DFT results

Compound & Symmetry & Functional & Volume per atom [Å^3/atom] \\
\hline
BaLa2O4 & P21/m & DFT-r2SCAN & 21.2 \\